Simulation summary

[transition-state theory on r2SCAN+rVV10] amorphous HfO₂ with 6.7 OH/nm², reaction O-H* + Hf(NMe2)4 → O-Hf(NMe2)3* + HNMe2 (Hf(NMe2)4 = tetrakis(dimethylamido)hafnium) at a full inhibitor layer of FC6H4NH2 (bound by FC6H4NH2 + OH* → C6H5NF* + H2O; 3.3 per nm²), less one molecule per cell,, 1.19 nm² periodic slab, gas held at 10 Pa (remark: not checked against measurements; one patch of a glass that a learned potential made; with estimated vibrations): Arrhenius activation energy of the reaction from the adsorbed state (250 °C) = 0.60 eV, log10 of the prefactor of the reaction from the adsorbed state in s⁻¹ (250 °C) = 9.1, log10 of the rate constant of the reaction from the adsorbed state in s⁻¹ (250 °C) = 3.3, log10 of the reverse rate constant in s⁻¹ (250 °C) = 6.1, log10 of the reaction probability per collision (250 °C) = -5.4
[transition-state theory on optB88-vdW//r2SCAN+rVV10] (101) surface of α-cristobalite SiO₂ with 4.9 single Si-OH groups per nm², reaction O-H* + Ru(PhEt)(Et-chd) → O-Ru(PhEt)(Et-chd·H)* (Ru(PhEt)(Et-chd) = (1-ethyl-1,4-cyclohexadiene)(ethylbenzene)ruthenium), 1.63 nm² periodic slab, gas held at 10 Pa (remark: r2SCAN+rVV10 missed its lab check on sticking probabilities; a lower path may exist): Arrhenius activation energy of the reaction from the adsorbed state (250 °C) = 0.89 eV, log10 of the rate constant of the reaction from the adsorbed state in s⁻¹ (250 °C) = 3.9, log10 of the reverse rate constant in s⁻¹ (250 °C) = 8.7, log10 of the forward rate per site in s⁻¹, ignoring the reverse reaction (250 °C) = -0.8
[transition-state theory on r2SCAN+rVV10] bare Cu(111), reaction [C6H5S]* + HfCl4 → Cl* + [C6H5S]HfCl3 at a full inhibitor layer of benzenethiol (bound by PhSH → C6H5S* + ½ H2; 5.4 per nm²), 1.48 nm² cell, gas at 10 Pa (remark: not checked against measurements; from a constrained structure, not a true saddle; the top may be a constrained point on the way into the layer; with estimated vibrations): Arrhenius activation energy of the reaction from the adsorbed state (250 °C) = 1.45 eV, log10 of the rate constant of the reaction from the adsorbed state in s⁻¹ (250 °C) = -1.2, log10 of the reverse rate constant in s⁻¹ (250 °C) = 5.7, log10 of the reaction probability per collision (250 °C) = -15.6
[transition-state theory on r2SCAN+rVV10] amorphous Al₂O₃ with 7.2 OH/nm², reaction Mo(CO)6 → Mo(CO)5* + CO at a full inhibitor layer of trimethoxy(phenyl)silane (bound by SiPh(OMe)3 + H* → SiC8H11O2* + CH4O; 1.8 per nm²), less one molecule per cell,, 1.11 nm² periodic slab, gas held at 10 Pa (remark: not checked against measurements; one patch of a glass that a learned potential made; the slab has a lower form; with estimated vibrations): Arrhenius activation energy of the reaction from the adsorbed state (250 °C) = 1.20 eV, log10 of the prefactor of the reaction from the adsorbed state in s⁻¹ (250 °C) = 13.1, log10 of the rate constant of the reaction from the adsorbed state in s⁻¹ (250 °C) = 1.6, log10 of the reverse rate constant in s⁻¹ (250 °C) = 7.4, log10 of the reaction probability per collision (250 °C) = -8.6
[transition-state theory on ωB97M-V//r2SCAN+rVV10] amorphous Si3N4 with 4.3 NH2 and 4.3 NH per nm², carrying the product of N-H* + MoCp2H2 → N-MoH2(C5H5)* + CpH, reaction MoH2(C5H5)* + H2 → MoH3(C5H5)* + H* (with that H on an atom that held the fragment), 1.16 nm² cell, gas at 10 Pa (remark: not checked against measurements; includes a rearrangement of the surface; its edge-sharing tetrahedra may be unusually reactive; one patch of a glass that a learned potential made; the slab has a lower form): Arrhenius activation energy of the reaction from the adsorbed state (250 °C) = 0.74 eV, log10 of the rate constant of the reaction from the adsorbed state in s⁻¹ (250 °C) = 6.0, log10 of the forward rate per site in s⁻¹, ignoring the reverse reaction (250 °C) = -4.2
[transition-state theory on rev-vdW-DF2//r2SCAN+rVV10] bare Ru(0001) slab, reaction RuO4 → RuO3* + O* at a full inhibitor layer of octylphosphonic acid (bound by OctPO3H2 → PC8H18O3* + ½ H2; 5.7 per nm²), less one molecule per cell,, 1.57 nm² periodic slab, gas held at 10 Pa (remark: not checked against measurements; a structure isn't fully relaxed; from a constrained structure, not a true saddle; other bonds change too; the adsorbed precursor is ionized, so this holds only at about one per cell; the reference layer relaxed to a lower form; the top may be a constrained point on the way into the layer; with estimated vibrations): Arrhenius activation energy of the reaction from the adsorbed state (250 °C) = 0.44 eV, log10 of the rate constant of the reaction from the adsorbed state in s⁻¹ (250 °C) = 7.8
[transition-state theory on optB88-vdW//r2SCAN+rVV10] bare W(110) slab, reaction [C3H5O]* + HfCl4 → Cl* + [C3H5O]HfCl3 at a full inhibitor layer of acetone (bound by acetone → C3H5O* + ½ H2; 4.7 per nm²), 1.48 nm² periodic slab, gas held at 10 Pa (remark: not checked against measurements; from a constrained structure, not a true saddle; the top may be a constrained point on the way into the layer; with estimated vibrations): Arrhenius activation energy of the reaction from the adsorbed state (250 °C) = 0.11 eV, log10 of the rate constant of the reaction from the adsorbed state in s⁻¹ (250 °C) = 10.2, log10 of the reaction probability per collision (250 °C) = -2.0
[transition-state theory on r2SCAN+rVV10] bare TiN(100), reaction C4H7O2* + H2 → nPrCOOH + H* at a full inhibitor layer of butanoic acid (bound by nPrCOOH → C4H7O2* + ½ H2; 5.6 per nm²), 1.78 nm² cell, gas at 10 Pa (remark: this method missed its lab check on layers' densities and losses; other bonds change too): Arrhenius activation energy of the reaction from the adsorbed state (250 °C) = 2.58 eV, log10 of the prefactor of the reaction from the adsorbed state in s⁻¹ (250 °C) = 10.0, log10 of the rate constant of the reaction from the adsorbed state in s⁻¹ (250 °C) = -14.9, log10 of the reverse rate constant in s⁻¹ (250 °C) = 3.7, Arrhenius activation energy of desorption of the gaseous product (250 °C) = 1.42 eV, log10 of the prefactor of desorption of the gaseous product in s⁻¹ (250 °C) = 19.4
[transition-state theory on optB88-vdW//r2SCAN+rVV10] clean NiAl(110), reaction Hf(OtBu)4 → C16H35HfO4* + H* (by C-H scission; Hf(OtBu)4 = tetrakis(tert-butoxo)hafnium), 0.92 nm² periodic slab, gas held at 10 Pa (remark: r2SCAN+rVV10 missed its lab check on sticking probabilities; crowded by its periodic images): Arrhenius activation energy of the reaction from the adsorbed state (250 °C) = 0.96 eV, log10 of the rate constant of the reaction from the adsorbed state in s⁻¹ (250 °C) = 3.5, log10 of the reverse rate constant in s⁻¹ (250 °C) = 10.6, log10 of the reaction probability per collision (250 °C) = -1.6
[transition-state theory on r2SCAN+rVV10] amorphous WO3 with 4.1 OH per nm² (a model of tungsten's native oxide), carrying the product of O-H* + Ru(dmbd)(CO)3 → O-Ru(CO)3(dmbd·H)*, reaction Ru(CO)3(dmbd·H)* + H2 → Ru(CO)2(dmbd·H)(H2)* + CO, 1.46 nm² cell, gas at 10 Pa (remark: not checked against measurements; one patch of a glass that a learned potential made; the ligand could probably leave far faster unaided; the saddle may be that of another motion; with estimated vibrations): Arrhenius activation energy of the reaction from the adsorbed state (250 °C) = 1.42 eV, log10 of the prefactor of the reaction from the adsorbed state in s⁻¹ (250 °C) = 14.5, log10 of the rate constant of the reaction from the adsorbed state in s⁻¹ (250 °C) = 0.8, log10 of the reverse rate constant in s⁻¹ (250 °C) = 8.8, log10 of the reaction probability per collision (250 °C) = -12.2
[transition-state theory on r2SCAN+rVV10] (NH₂ + H)/Si(100)-(2×1) (1 NH₂ and 1 H per dimer, all NH₂ on the same side of the row), reaction MoOCl4 → MoCl4* + O*, 1.18 nm² periodic slab, gas held at 10 Pa (remark: this method missed its lab check on sticking probabilities; an electron probably moves on adsorption; with estimated vibrations): Arrhenius activation energy of the reaction from the adsorbed state (250 °C) = 0.92 eV, log10 of the prefactor of the reaction from the adsorbed state in s⁻¹ (250 °C) = 13.9, log10 of the rate constant of the reaction from the adsorbed state in s⁻¹ (250 °C) = 5.1
[transition-state theory on optB88-vdW//r2SCAN+rVV10] bare Mo(110), reaction MoCl5 → MoCl4* + Cl* at a full inhibitor layer of butyltrihydroxysilane (bound by Si(nBu)(OH)3 → SiC4H11O3* + ½ H2; 5.2 per nm²), less one molecule per cell,, 1.54 nm² cell, gas at 10 Pa (remark: not checked against measurements; each molecule is taken to wait as the bound ion; from a constrained structure, not a true saddle; the adsorbed precursor is ionized, so this holds only at about one per cell; the reference layer relaxed to a lower form; the top is only an upper limit; the top may be a constrained point on the way into the layer; with estimated vibrations): Arrhenius activation energy of the reaction from the adsorbed state (400 °C) = 1.52 eV, log10 of the rate constant of the reaction from the adsorbed state in s⁻¹ (400 °C) = 0.6, log10 of the forward rate per site in s⁻¹, ignoring the reverse reaction (400 °C) = -0.3